DFT results

ordered Zr₀.₅Ti₀.₅Co (Fm3̄m), -0.8% biaxial strain in the (111) plane by PBEsol+DMFT => largest lasting magnetic moment of any d shell in the paramagnetic regime 0.533 Bohr magnetons, maximum equal-time d-shell moment 1.621 Bohr magnetons, mass enhancement factor 1.770
BeCu₃S₄ (P4̄3m) by DFT-PBEsol => density of states within about 0.2 eV of the Fermi energy 0.539 states/eV per atom, polycrystalline shear modulus in the Voigt-Reuss-Hill approximation 31.16 GPa, polycrystalline Young's modulus (Hill) 84.41 GPa, c11 126.2 GPa, c12 81.97 GPa, c44 39.23 GPa